oxygen interstitial (O_i) in the vicinity of the SiO2–4H-SiC(11-20) interface, 0.8 Å deep in the amorphous SiO2 measured from interface #1, number of Si bonds 2 for charge 0 e and 2 for charge -2 e
functional: r2SCAN meta-GGA
remark: one site in one model; a metastable level in HSE06; includes a wider rearrangement of the stack; its rebonding leaves an atom further out short of a bond; the defect moves or rebonds away from this site; not converged with the cell's size; its depth differs with its charge; the same calculation in HSE06 missed its lab check
defect level (-1/-2) above E_V of 4H-SiC: 1.67 eV